First-principles data

| Formula | Symmetry | System | Theory | Remark | Result |
|---|---|---|---|---|---|
| cristobalite-like germanium diselenide | I-42d, No. 122 | B_{Ge}, Δμ_i = 0 for all elements, relative to the elemental phases | rev-vdW-DF2 with HSE06 band edges | not checked against measurements | formation energy ΔE_f with the Fermi level at the center of the bandgap 0.58 eV; equilibrium charge state for a mid-gap Fermi level -1 e |
| zinc oxide | - | S_{O}, defect conc. 1E20/cm³, charge 0 | PBEsol (partly with r²SCAN force constants) + T-matrix and Boltzmann transport | the same calculation in r2SCAN missed its lab check; the longest shear waves are probably too slow | mean inverse phonon lifetime at 0.5 THz from defect-induced force-constant changes alone 0.0071 ns⁻¹; mean inverse phonon lifetime at 1 THz from defect-induced force-constant changes alone 0.13 ns⁻¹ |
| Pt(CO) + Br⁺ + 2e⁻ channel in the electron ionization of gas-phase PtBr(CO) | - | - | ωB97M-V//ωB97X-D3(BJ) | not checked against measurements | thermodynamic threshold energy at 0 K 14.45 eV |
| 5-layer stack of MoS2 in AbA CaC BcB CbC BcB stacking | - | stacking listed bottom to top, anions in uppercase | LDA | not checked against measurements | E_VBM − E_vac (top side) -5.370 eV; conduction band edge E_c relative to the vacuum level on the upper side -4.608 eV |
| fluorite-type CoSi2(111) (Si termination) annealed after random deposition of 6.8 nitrogen atoms per nm² | - | 2 samples averaged, outermost atomic plane 0.77 Å from the next (Co) plane at cleavage, simulation cell area 147 Å² | LAK + Boltzmann transport | the same calculation in r2SCAN missed its lab check on pure metals; some of the deposited atoms didn't stay | non-specularity 1 − p of electron scattering (0 if specular) 0.693; thickness-normalised excess resistivity Δρ·d for one surface of a thick film 13.21 μΩ cm nm |
| clean monoclinic WO3(001) | - | ordered monolayer of the thiol C11H22S (R-SH → RS* + H*, R = undec-10-enyl, H* on a surface anion), 3.69 molecules/nm², 2 per cell | optB88-vdW on rev-vdW-DF2 geometries | this kind of calculation missed its lab check; such changes were mostly too negative; protons moved, so the layer isn't quite the equation's product | work function change upon coating (vacuum level shift, no band bending) -1.72 eV |
| one As atom filling a monovacancy 2.2 Å beneath the Ti(0001) surface | - | - | rev-vdW-DF2 | this method missed its lab check on pure metals; magnetic, but relaxed without spin | substitutional impurity formation energy (μ_As set by gaseous AsH3 minus 3/2 H2, μ_Ti by bulk solid Ti) -2.37 eV; E_seg (vs. equivalent site 4.5 Å deep, negative when this site is preferred) 0.35 eV |
| W2NiB2 | Immm | r2SCAN structure, axes a < b < c | HSE06 | - | product of bulk resistivity and electron mean free path for current along a, with constant mean free path 17.8 ×10⁻¹⁶ Ω m²; ρ₀λ product along b (constant mean free path approximation) 20.7 ×10⁻¹⁶ Ω m²; ρ₀λ product along c (constant mean free path approximation) 19.8 ×10⁻¹⁶ Ω m²; product of bulk resistivity and electron mean free path ρ_0λ (constant λ, conductivity averaged over directions) 19.3 ×10⁻¹⁶ Ω m² |